Calculated properties

RbGeVCl6 [No. 149], (11-20) face, 6.5 Å film | HLE16 | electron affinity: 6.83 eV
Sc6S5 [No. 12], (110) face, 10.3 Å film | GGA-PBEsol | surface energy: 1.28 J/m²
RuIrMo6Nb8 [No. 69] | r2SCAN meta-GGA | volume: 16.5 Å³ per atom
Ti4SiC2S [No. 187], P-for-C substitution, 1 in 8 | DFT-LDA | density of states within about 0.4 eV of the Fermi level: 0.409 states/eV per atom
Al8Rh3Ir3 [No. 6] | PET-MAD-S 1.6 (machine-learned potential) | volume: 14.7 Å³ per atom
Al2GaN2P [No. 156] | r2SCAN meta-GGA | lattice constant a: 3.355 Å | lattice constant c: 16.64 Å
InNiRhMg [No. 216], (110) face, 8.8 Å film | HSE06 hybrid DFT (remark: doubtful: it includes the strain energy of another functional's geometry) | surface energy: 1.35 J/m²
Fe4MoTa [No. 216], Re-for-Mo substitution, 1 in 4 | r2SCAN meta-GGA | lattice constant a: 6.815 Å | mean distance from the doped site to its 16 nearest neighbours: 2.848 Å | change in volume per atom: -0.315 %
Hf5Ga2Sb [Fmmm], neutral Hf interstitial, 32-atom cell, from the pure elements | N12 (remark: doubtful: it includes the strain energy of another functional's geometry) | defect formation energy: 3.27 eV
BiSr3O6 [No. 148], Sb-for-Bi substitution (site 2 of 2), 1 in 4 | HSE06 hybrid DFT (remark: doubtful: it includes the strain energy of another functional's geometry) | substitution energy: -2.76 eV
NbLaBa2O6 [No. 12], P-for-O substitution (5-fold site), 1 in 24 | HSE06 hybrid DFT | substitution energy: 6.54 eV
calcium digermanide [No. 164], Hf-for-Ca substitution (7-fold site), 1 in 12 | HISS | density of states within about 0.4 eV of the Fermi level: 0.225 states/eV per atom
Tl2TeCl2Br4 [C2/m], Cd substituting for Tl, 1 in 8 | r²SCAN+rVV10 | theoretical widest gap near the Fermi level: 1.729 eV | theoretical gap between filled and empty levels: 0.000 eV
SnZrSe4 [No. 11], freestanding sheet, 1 layer | r²SCAN+rVV10 | electron affinity: 5.23 eV
UNi2In [Fm-3m] | HSE06 hybrid DFT | density of states within about 0.2 eV of the Fermi level: 0.963 states/eV per atom | mean Fermi velocity: 2.343 10⁵ m/s
Ni2MgCa2 [No. 127] | r2SCAN meta-GGA | lattice constant a: 7.111 Å | lattice constant c: 4.185 Å